Simulation summary

intermetallic Ta2W2Cu (I4/mmm) was studied in DFT (r2SCAN), where its mass density equals 16.54 g/cm^3, its nearest-neighbor distance averaged over all atoms equals 2.717 Å, its length of lattice vector a equals 3.205 Å, its cell length c equals 15.51 Å and its mean distance between the copper site and the 8 closest atoms equals 2.704 Å.
the scandium palladium aluminum germanide Sc2PdAl4Ge2 (I4/mmm) was studied in DFT (r2SCAN), where its mass density equals 4.662 g/cm^3, its nearest-neighbor distance averaged over all atoms equals 2.592 Å, its length of lattice vector a equals 4.112 Å, its cell length c equals 18.94 Å and its mean distance between the palladium site and the 8 closest atoms equals 2.493 Å.
the strontium europium aluminum germanide SrEu2Al6Ge6 (P-31m) was studied in DFT (PBEsol), where its mass density equals 5.022 g/cm^3, its nearest-neighbor distance averaged over all atoms equals 2.639 Å, its length of lattice vector a equals 7.299 Å, its cell length c equals 7.089 Å and its mean distance between the strontium site and the 6 closest atoms equals 3.079 Å.
B7NP6 (R3m) was studied in DFT (r2SCAN), where its mass density equals 3.008 g/cm^3, its nearest-neighbor distance averaged over all atoms equals 1.877 Å, its length of lattice vector a equals 3.136 Å, its cell length c equals 53.57 Å and its d_avg (B site to first-shell neighbours) equals 1.916 Å.
intermetallic Cu5Zn4Tl (P4/mmm) was studied in DFT (r2SCAN), where its mass density equals 9.544 g/cm^3, its nearest-neighbor distance averaged over all atoms equals 2.571 Å, its length of lattice vector a equals 3.044 Å, its cell length c equals 14.72 Å and its mean distance between the thallium site and the 14 closest atoms equals 2.997 Å.
Within hybrid DFT (HSE06), LaKSeTe (R3m) is found to have a mass density of 4.468 g/cm^3, a nearest-neighbor distance averaged over all atoms of 3.189 Å, a length of lattice vector a of 4.557 Å, a cell length c of 23.84 Å and a mean distance between the potassium site and the 6 closest atoms of 3.477 Å.
the vanadium telluride V2Te (C2/m) was studied in DFT (PBEsol), where its mass density equals 7.490 g/cm^3, its nearest-neighbor distance averaged over all atoms equals 2.573 Å, its length of lattice vector a equals 13.80 Å, its length of lattice vector b equals 3.328 Å, its cell length c equals 8.867 Å and its conventional-cell β equals 91.41 °.
intermetallic Nb2Co3Zn2 (R-3m) (collinear AFM, moments changing sign from one (10-10) plane to the next) was studied in DFT (PBEsol), where its mass density equals 8.573 g/cm^3 and its nearest-neighbor distance averaged over all atoms equals 2.435 Å.
In the lab, unstrained CdO (cubic, Fm-3m) shows a density of 8150 kg/m³ (298 K). CdO (Fm-3m) (+0.75% uniaxial strain along [001]) was studied in DFT (r2SCAN), where its mass density equals 8.068 g/cm^3, its nearest-neighbor distance averaged over all atoms equals 2.356 Å, its minimum distance from Cd to its nearest neighbors equals 2.356 Å, its maximum distance from Cd to its first-shell neighbors equals 2.380 Å and its mean lateral strain ε_lat equals -0.236 %.
the manganese aluminum boride MnAl2B2 (P4/mbm) was studied in DFT (r2SCAN), where its mass density equals 4.318 g/cm^3, its nearest-neighbor distance averaged over all atoms equals 2.060 Å, its length of lattice vector a equals 5.540 Å, its cell length c equals 3.271 Å and its mean distance between the manganese site and the 4 closest atoms equals 2.244 Å.
Within DFT (PBEsol), intermetallic TiTaFeCo (F-43m) ((001) biaxial strain, ε = -2%) is found to have a mass density of 10.94 g/cm^3, a nearest-neighbor distance averaged over all atoms of 2.569 Å, a minimum distance from Ti to its nearest neighbors of 2.569 Å, a maximum distance from Ti to its first-shell neighbors of 2.569 Å and an out-of-plane strain normal to (001) of 2.248 %.
Within DFT (r2SCAN), Nb4CuTe8 (F-43m) is found to have a mass density of 6.985 g/cm^3, a nearest-neighbor distance averaged over all atoms of 2.666 Å, a length of lattice vector a of 11.15 Å and a mean distance between the niobium site and the 6 closest atoms of 2.849 Å.